Simulation summary

trigonal Mg3P2 (11-20) (space group P-3m1, no. 164), 10.3 Å thin film by HSEsol -> electron affinity 3.32 eV
tetragonal Hf3CN2 (110) (space group I4/mmm, no. 139), 4.6 Å thin film by rev-vdW-DF2 (remark: doubtful: it includes the strain energy of another functional's geometry) -> surface energy γ 2.11 J/m2